Calculated properties

According to PBEsol, Tl3AsSe3 (R3m, No. 160) (remark: doubtful: the gap is so narrow that the bands may be inverted) has an electron effective mass of 0.21 m₀.
According to PET-OMAD-S (machine-learned potential), In3AlGa2P5As (P1, No. 1) has a bulk modulus K of 69 GPa.
At the PBE level, the (0 1 0) face of W3GeSi5 (Imm2, No. 44) (4.9 Å film) shows a near-Fermi-level density of states (DOS, window half-width ≈ 0.2 eV) of 0.519 states/eV per atom.
According to PBEsol, substitutional zinc on the indium site (site 3 of 4) in In4GaAs2Sb3 (Cm, No. 8) (1 in 12) has a substitution energy of 0.28 eV.
According to rev-vdW-DF2, a sheet of HfSTe (P3m1, No. 156) (3 layers) has a near-Fermi-level density of states (DOS, window half-width ≈ 0.2 eV) of 0.164 states/eV per atom.
At the PBE level, a neutral vacant boron site (next to 6 B) in B6P (R-3m, No. 166) (28-atom cell, P-rich) shows an energy of formation of 4.53 eV.
According to AM05, Na4SiGeO6 (Cm, No. 8) has a cell volume per atom of 13.7 A^3/atom.
According to PBEsol, the (0 1 0) face of InGa3As3Sb (Cm, No. 8) (8.3 Å film) has an E_vac − E_VBM of 4.90 eV.